r2SCAN+rVV10 run on barium lanthanum indium sulfide Ba₃LaInS₆ in R3̄c, calculated at 300 K finished: lattice heat conductivity = 1.9 W/m·K, lattice thermal conductivity without isotope scattering = 1.9 W/m·K, lattice thermal conductivity κ_L for 100 nm grains = 1.3 W/m·K, lattice thermal diffusivity α_L = 1.3 mm²/s, C_V/V = 1.43 MJ/(m³ K), heat-capacity-weighted mean anharmonic linewidth relative to frequency (%) = 2.9
r²SCAN run on calcium magnesium zinc fluoride CaMgZnF₆ in P3̄1c, calculated at 300 K finished: phonon thermal conductivity along the a axis = 5.9 W/m·K, b-direction phonon thermal conductivity k_ph = 5.9 W/m·K, lattice thermal conductivity along [001] = 4.3 W/m·K
r²SCAN run on MoAl4 in Cm, at 300 K (remark: metallic, and in good metals electrons carry most of the heat; the lattice part leaves out scattering by electrons, so may be too high) finished: phonon thermal conductivity along the a axis = 5.4 W/m·K, b-direction phonon thermal conductivity k_ph = 2.8 W/m·K, lattice thermal conductivity along [001] = 4.6 W/m·K
r²SCAN run on scheelite CaCrO₄, calculated at 600 K finished: lattice heat conductivity = 2.0 W/m·K, lattice thermal conductivity without isotope scattering = 2.0 W/m·K, lattice thermal conductivity κ_L for 100 nm grains = 1.9 W/m·K, lattice thermal diffusivity α_L = 0.67 mm²/s, C_V/V = 3.03 MJ/(m³ K), heat-capacity-weighted mean anharmonic linewidth relative to frequency (%) = 5.3
r²SCAN run on Ba₂Zn₂P₂O in C2/m, calculated at 300 K finished: phonon thermal conductivity along the a axis = 3.0 W/m·K, b-direction phonon thermal conductivity k_ph = 3.8 W/m·K, lattice thermal conductivity along [001] = 2.6 W/m·K
r²SCAN run on strontium chromium nitride Sr₅Cr₂N₆ in C2/c, calculated at 600 K finished: lattice heat conductivity = 0.90 W/m·K, lattice thermal conductivity without isotope scattering = 0.90 W/m·K, lattice thermal conductivity κ_L for 100 nm grains = 0.86 W/m·K, lattice thermal diffusivity α_L = 0.39 mm²/s, C_V/V = 2.30 MJ/(m³ K), heat-capacity-weighted mean anharmonic linewidth relative to frequency (%) = 5.9
r²SCAN run on calcium copper oxide CaCuO₂ in Cmmm, calculated at 300 K finished: lattice heat conductivity = 6.6 W/m·K, lattice thermal conductivity without isotope scattering = 6.6 W/m·K, lattice thermal conductivity κ_L for 100 nm grains = 5.5 W/m·K, lattice thermal diffusivity α_L = 2.3 mm²/s, C_V/V = 2.93 MJ/(m³ K), heat-capacity-weighted mean anharmonic linewidth relative to frequency (%) = 3.3
r2SCAN+U run on MnGeTeO₆ in P312, calculated at 600 K finished: lattice heat conductivity = 5.1 W/m·K, lattice thermal conductivity without isotope scattering = 5.1 W/m·K, lattice thermal conductivity κ_L for 100 nm grains = 4.0 W/m·K, lattice thermal diffusivity α_L = 1.5 mm²/s, C_V/V = 3.32 MJ/(m³ K), heat-capacity-weighted mean anharmonic linewidth relative to frequency (%) = 2.7
r²SCAN run on vanadium cobalt germanide VCoGe in F4̄3m, calculated at 300 K finished: lattice heat conductivity = 33 W/m·K, lattice thermal conductivity without isotope scattering = 35 W/m·K, lattice thermal conductivity κ_L for 100 nm grains = 18 W/m·K, lattice thermal diffusivity α_L = 12 mm²/s, C_V/V = 2.70 MJ/(m³ K), heat-capacity-weighted mean anharmonic linewidth relative to frequency (%) = 0.32
r²SCAN run on silver lead oxide Ag₂PbO₂ in C2/c, calculated at 300 K finished: lattice heat conductivity = 2.4 W/m·K, lattice thermal conductivity without isotope scattering = 2.4 W/m·K, lattice thermal conductivity κ_L for 100 nm grains = 1.9 W/m·K, lattice thermal diffusivity α_L = 1.2 mm²/s, C_V/V = 2.07 MJ/(m³ K), heat-capacity-weighted mean anharmonic linewidth relative to frequency (%) = 2.3
r²SCAN run on ordered Sc₀.₅Al₀.₅N in Pmc2₁, calculated at 600 K finished: lattice heat conductivity = 24 W/m·K, lattice thermal conductivity without isotope scattering = 24 W/m·K, lattice thermal conductivity κ_L for 100 nm grains = 16 W/m·K, lattice thermal diffusivity α_L = 7.9 mm²/s, C_V/V = 3.06 MJ/(m³ K), heat-capacity-weighted mean anharmonic linewidth relative to frequency (%) = 1.2
r²SCAN run on β1-Ni₃Si, calculated at 600 K (remark: metallic, and in good metals electrons carry most of the heat; by r2SCAN, their part is 20 W/(m K) at 300 K; the lattice part leaves out scattering by electrons, so may be too high) finished: lattice heat conductivity = 5.6 W/m·K, lattice thermal conductivity without isotope scattering = 5.6 W/m·K, lattice thermal conductivity κ_L for 100 nm grains = 4.6 W/m·K, lattice thermal diffusivity α_L = 1.4 mm²/s, C_V/V = 3.87 MJ/(m³ K), heat-capacity-weighted mean anharmonic linewidth relative to frequency (%) = 4.4
r2SCAN+U run on zinc nickel oxide ZnNi₉O₁₀ in P1̄, calculated at 600 K finished: lattice heat conductivity = 9.7 W/m·K, lattice thermal conductivity without isotope scattering = 9.8 W/m·K, lattice thermal conductivity κ_L for 100 nm grains = 6.8 W/m·K, lattice thermal diffusivity α_L = 2.3 mm²/s, C_V/V = 4.26 MJ/(m³ K), heat-capacity-weighted mean anharmonic linewidth relative to frequency (%) = 4.2
r²SCAN run on defect chalcopyrite ZnGa₂Se₄, calculated at 600 K finished: phonon thermal conductivity along the a axis = 3.6 W/m·K, b-direction phonon thermal conductivity k_ph = 3.6 W/m·K, lattice thermal conductivity along [001] = 5.0 W/m·K
r²SCAN run on calcium platinum fluoride CaPtF₆ in P3̄1c, calculated at 300 K finished: lattice heat conductivity = 2.1 W/m·K, lattice thermal conductivity without isotope scattering = 2.1 W/m·K, lattice thermal conductivity κ_L for 100 nm grains = 1.9 W/m·K, lattice thermal diffusivity α_L = 0.89 mm²/s, C_V/V = 2.36 MJ/(m³ K), heat-capacity-weighted mean anharmonic linewidth relative to frequency (%) = 4.5
r²SCAN run on α-Hf2O(PO4)2 in C2/m, at 300 K finished: phonon thermal conductivity along the a axis = 4.8 W/m·K, b-direction phonon thermal conductivity k_ph = 9.0 W/m·K, lattice thermal conductivity along [001] = 3.2 W/m·K
r²SCAN run on Sr2BN2F in Pnma, at 600 K finished: lattice heat conductivity = 1.5 W/m·K, lattice thermal conductivity without isotope scattering = 1.5 W/m·K, lattice thermal conductivity κ_L for 100 nm grains = 1.4 W/m·K, lattice thermal diffusivity α_L = 0.67 mm²/s, C_V/V = 2.28 MJ/(m³ K), heat-capacity-weighted mean anharmonic linewidth relative to frequency (%) = 6.6
r²SCAN run on thallium chromium sulfide TlCr₃S₅ in C2/m, calculated at 600 K finished: phonon thermal conductivity along the a axis = 0.67 W/m·K, b-direction phonon thermal conductivity k_ph = 3.0 W/m·K, lattice thermal conductivity along [001] = 1.0 W/m·K
r²SCAN run on Cs2NaTlF6 in Fm-3m, at 300 K finished: lattice heat conductivity = 1.0 W/m·K, lattice thermal conductivity without isotope scattering = 1.0 W/m·K, lattice thermal conductivity κ_L for 100 nm grains = 0.87 W/m·K, lattice thermal diffusivity α_L = 0.48 mm²/s, C_V/V = 2.11 MJ/(m³ K), heat-capacity-weighted mean anharmonic linewidth relative to frequency (%) = 7.7
r2SCAN+rVV10 run on Mg₂Sn₂AsP₃ in C2, calculated at 600 K finished: phonon thermal conductivity along the a axis = 7.0 W/m·K, b-direction phonon thermal conductivity k_ph = 5.8 W/m·K, lattice thermal conductivity along [001] = 6.3 W/m·K
r²SCAN run on Tb₂OSeF₂ in P6₃/m, calculated at 600 K finished: lattice heat conductivity = 1.8 W/m·K, lattice thermal conductivity without isotope scattering = 1.8 W/m·K, lattice thermal conductivity κ_L for 100 nm grains = 1.6 W/m·K, lattice thermal diffusivity α_L = 0.74 mm²/s, C_V/V = 2.49 MJ/(m³ K), heat-capacity-weighted mean anharmonic linewidth relative to frequency (%) = 4.3
r²SCAN run on beta-MoSi₂, calculated at 300 K finished: lattice heat conductivity = 19 W/m·K, lattice thermal conductivity without isotope scattering = 21 W/m·K, lattice thermal conductivity κ_L for 100 nm grains = 12 W/m·K, lattice thermal diffusivity α_L = 7.3 mm²/s, C_V/V = 2.63 MJ/(m³ K), heat-capacity-weighted mean anharmonic linewidth relative to frequency (%) = 0.44 [measured: MoSi2 (I4/mmm): thermal conductivity 48.5 W/(m K) (293 K)]
r²SCAN run on ordered Mg₀.₇₅Zn₀.₂₅O in Cmmm, calculated at 300 K finished: phonon thermal conductivity along the a axis = 19 W/m·K, b-direction phonon thermal conductivity k_ph = 17 W/m·K, lattice thermal conductivity along [001] = 22 W/m·K
r²SCAN run on bismuth zirconium oxide BiZrO₄ in P1̄, calculated at 300 K finished: lattice heat conductivity = 2.3 W/m·K, lattice thermal conductivity without isotope scattering = 2.3 W/m·K, lattice thermal conductivity κ_L for 100 nm grains = 1.9 W/m·K, lattice thermal diffusivity α_L = 0.94 mm²/s, C_V/V = 2.50 MJ/(m³ K), heat-capacity-weighted mean anharmonic linewidth relative to frequency (%) = 3.2
r2SCAN+rVV10 run on SmOBr in P4/nmm, calculated at 300 K finished: phonon thermal conductivity along the a axis = 9.1 W/m·K, b-direction phonon thermal conductivity k_ph = 9.1 W/m·K, lattice thermal conductivity along [001] = 1.4 W/m·K
r2SCAN+rVV10 run on Sr₆Te₃SeS₂ in C2/m, calculated at 300 K finished: phonon thermal conductivity along the a axis = 4.4 W/m·K, b-direction phonon thermal conductivity k_ph = 4.0 W/m·K, lattice thermal conductivity along [001] = 4.9 W/m·K
r2SCAN+rVV10 run on AgAl₃As₂Te₂ in P4̄m2, calculated at 300 K finished: phonon thermal conductivity along the a axis = 3.7 W/m·K, b-direction phonon thermal conductivity k_ph = 3.7 W/m·K, lattice thermal conductivity along [001] = 1.1 W/m·K
r²SCAN run on Hf2ZrPd4Sb4 in I-42m, at 600 K finished: phonon thermal conductivity along the a axis = 3.6 W/m·K, b-direction phonon thermal conductivity k_ph = 3.6 W/m·K, lattice thermal conductivity along [001] = 3.3 W/m·K
r²SCAN run on intermetallic TiIrZnAl in F4̄3m, calculated at 300 K finished: lattice heat conductivity = 8.1 W/m·K, lattice thermal conductivity without isotope scattering = 8.3 W/m·K, lattice thermal conductivity κ_L for 100 nm grains = 6.2 W/m·K, lattice thermal diffusivity α_L = 3.1 mm²/s, C_V/V = 2.64 MJ/(m³ K), heat-capacity-weighted mean anharmonic linewidth relative to frequency (%) = 1.4
r²SCAN run on intermetallic Nb₄Co₅Bi₅ in I4̄, calculated at 600 K finished: lattice heat conductivity = 3.6 W/m·K, lattice thermal conductivity without isotope scattering = 3.6 W/m·K, lattice thermal conductivity κ_L for 100 nm grains = 2.4 W/m·K, lattice thermal diffusivity α_L = 1.7 mm²/s, C_V/V = 2.10 MJ/(m³ K), heat-capacity-weighted mean anharmonic linewidth relative to frequency (%) = 1.3
r2SCAN+rVV10 run on Ca₆Se₅S in C2/m, calculated at 600 K finished: phonon thermal conductivity along the a axis = 5.0 W/m·K, b-direction phonon thermal conductivity k_ph = 4.8 W/m·K, lattice thermal conductivity along [001] = 5.0 W/m·K
r2SCAN+U run on barium iron ruthenium oxide Ba₃FeRu₂O₉ in P6₃/mmc, calculated at 600 K (remark: metallic, and in good metals electrons carry most of the heat; the lattice part leaves out scattering by electrons, so may be too high) finished: lattice heat conductivity = 2.0 W/m·K, lattice thermal conductivity without isotope scattering = 2.0 W/m·K, lattice thermal conductivity κ_L for 100 nm grains = 1.7 W/m·K, lattice thermal diffusivity α_L = 0.68 mm²/s, C_V/V = 2.92 MJ/(m³ K), heat-capacity-weighted mean anharmonic linewidth relative to frequency (%) = 4.7